Simulation summary

Calculations on a substitutional Se atom complexed with a substitutional Te atom in diamond cubic Si (charge +1, spin 1/2, about C3v symmetry, nucleus: Si with 3 Si at 2.33 to 2.34 Å and 1 Se at 2.41 Å, with the most spin, mean of 3 alike) with DD-PBE0 on HSE06 geometries (remark: probably depends on the cell's size; sensitive to the k-mesh; the isotropic part lacks core polarization) yield an isotropic ²⁹Si hyperfine parameter A_iso of -17.3 MHz and a b(²⁹Si) (A∥ = a + 2b) of -10.0 MHz.
With HSE06, we obtain for Si on the C site complexed with a substitutional vanadium impurity at the Si site in 4H-SiC (4H polytype, charge +2, spin 1/2, on the hexagonal site of C and the hexagonal site of Si, about Cs symmetry, nucleus: Si with 4 C at 1.88 to 1.90 Å, 3.59 Å from the atom with the most spin, mean of 2 alike) (remark: rough, as it's sensitive to the k-mesh; the isotropic part lacks core polarization) an isotropic ²⁹Si hyperfine parameter A_iso of -8.61 MHz and a b(²⁹Si) (A∥ = a + 2b) of -0.80 MHz.